Compound; Space group; System; Theory; Remark; Result
orthorhombic W2CoB2; Immm; (011) surface plane, half a layer of Co termination above WB; r2SCAN meta-GGA; -; average surface stress (f_xx + f_yy)/2 (positive in tension) 4.2 N/m
triclinic Ag2W2O7 (silver ditungstate); P-1; F dopant on an O site, Wyckoff site 2i, x = 0.17, y = 0.51, z = 0.7; r2SCAN with HSE06 band edges; further charges may be stable; "ZPL energy for hole capture by the 0 charge state 2.19 eV; d_FC (hole capture, initial charge state 0) 0.53 eV; average vibrational quantum for hole capture by a center of charge 0 84 meV; lower bound on the HR factor for hole capture at charge 0 6.3; classical hole capture barrier (q = 0) 1.29 eV; free-to-bound emission peak (radiative hole capture, initial q = 0) 1.66 eV"
HfZrO4; Pc; interstitial O next to interstitial O, an ordered alloy; r2SCAN meta-GGA; "the host may rearrange around O_i–O_i(+4); O_i–O_i(+4) may not be converged; the host may rearrange around O_i(+2)"; pairing energy (O(i)[+2] + O(i)[+2] → (O(i)–O(i))[+4], positive = bound) 0.07 eV
anatase titanium dioxide; -; Al interstitial defect, under the most favorable growth conditions for the defect; r2SCAN with HSE06 band edges; further charges may be stable; "defect formation energy at the valence band maximum (q = +3) -10.00 eV; defect formation energy at the valence band maximum (q = +2) -6.40 eV; defect formation energy at the valence band maximum (q = +1) -2.78 eV"
monoclinic RbVF4·2H2O; C2/c; (11-1) surface plane, Rb termination above H, from the bulk band edges; r2SCAN+U; -; EA 2.49 eV
orthorhombic Ag3Sb; Pmmn; (010) surface plane, half a layer of AgSb termination above 2 Ag; r2SCAN meta-GGA; -; WF 4.58 eV
orthorhombic HfTe5 (hafnium pentatelluride); Cmcm; (041) surface plane, Te (out of 3 Te) termination above Te, Hf, 3 Te, 2 Te (out of 3 Te) and Te and, on the other side, Te (out of 3 Te) termination above Te, Te, Hf, Te, 3 Te, 2 Te (out of 3 Te) and Te; r2SCAN+rVV10; -; "mean surface excess energy per unit area 0.23 J m-2; mean direction-averaged surface stress (tensile positive) 0.1 N/m"
tetragonal GdNi4P2; P42/mnm; (211) surface plane, Ni termination above NiP; r2SCAN meta-GGA; -; γ_surf 1.55 J m-2
tetragonal MnIr8; I4/mmm; (301) surface plane, MnIr8 termination above MnIr8; r2SCAN meta-GGA; -; WF 5.39 eV
β-barium tetraborate; -; (001) surface plane, 4 O termination above BaB4O3, from the bulk band edges; r2SCAN meta-GGA; -; EA -0.25 eV
Ba2SrRuO6; I4/m; (001) surface, ending in SrRuO4 over O; r2SCAN meta-GGA; -; WF 3.82 eV
Sr2V0.467Ir0.533O4; I4/mmm; random mixed crystal; r2SCAN+U; One of its two starts of the spins gave no result, and may have been far lower, so its energies are only upper limits; "mean abs. μ_spin in Ir spheres 0.26 μ_B; mean abs. μ_spin in V spheres 0.54 μ_B"